Formula; Space group; System; Functional; Remark; Energy relative to the Amm2 order with 60% unlike pairs [meV/atom]
Ru₅Co₃Ni₂; Amm2; Amm2 chemical order, 30% hetero-pairs; OFR2; doubtful: it includes the strain energy of another functional's geometry; -5.568